Simulation summary

r2SCAN+rVV10 run on H interstitial near the amorphous Al2O3/monolayer MoS2 interface, at a depth of 0.3 Å inside the single-layer MoS2 measured from interface 2, with 1 O bond(s) in the +1 charge state and 1 S bond(s) in the -1 charge state (remark: one site in one model; one charge is only metastable; includes a wider rearrangement of the stack; its depth differs with its charge; the same calculation in HSE06 missed its lab check) finished: thermodynamic charge transition level ε(+1/0) relative to the valence band maximum of monolayer MoS2 = 4.70 eV, thermodynamic charge transition level ε(+1/-1) relative to the valence band maximum of monolayer MoS2 = 3.16 eV
HSE06+D3(BJ) run on S_O near the a-HfO2/monolayer MoS2 interface, z = 1.2 Å into a-HfO2 (z = 0 at interface 1), bonding neighbors: 3 Hf (remark: one site in one model; the glass itself may hold the carrier; includes a wider rearrangement of the stack; not converged with the cell's size; this method missed its lab check) finished: thermodynamic charge transition level ε(+6/+5) relative to the valence band maximum of monolayer MoS2 = 0.18 eV, (+6/+5) transition level below the conduction band minimum of monolayer MoS2 = 1.94 eV, (+6/+5) charge transition level above the VBM of amorphous HfO2 = 1.01 eV, trap depth below the conduction band of amorphous HfO2, +6/+5 transition = 4.55 eV
HSE06+D3(BJ) run on Mo on Si's site near the interface of amorphous SiO2 on monolayer MoS2, 6.9 Å into the amorphous SiO2 from interface 2, at a site bonded to 4 O (remark: one site in one model; this method missed its lab check) finished: thermodynamic charge transition level ε(+1/0) relative to the valence band maximum of monolayer MoS2 = 0.53 eV, (+1/0) transition level below the conduction band minimum of monolayer MoS2 = 1.59 eV, (+1/0) charge transition level above the VBM of amorphous SiO2 = 3.27 eV, trap depth below the conduction band of amorphous SiO2, +1/0 transition = 4.20 eV